DFT results

Task: estimate the r2SCAN molecular dynamics result for one impact of a neutral 50 eV Ar atom on pristine MgO(100) (incident along the normal, aimed at a point 0.1 Å from the middle of the widest gap between the top atoms, on a line that passes 1.40 Å from O at the top and 1.45 Å from Mg at the top, slab at 0 K, depths below the host's highest atom, negative above it) (remark: one trajectory, not a mean).
Answer: distance between the projectile and the closest atom at time 22.9 fs 1.67 Å, distance between the projectile and the closest atom at time 30 fs 1.89 Å, distance between the projectile and the closest atom at time 109.2 fs 2.14 Å, distance between the projectile and the closest atom at time 213.6 fs 2.18 Å, distance between the projectile and the closest atom at time 360.5 fs 2.37 Å and distance between the projectile and the closest atom at time 486.5 fs 2.29 Å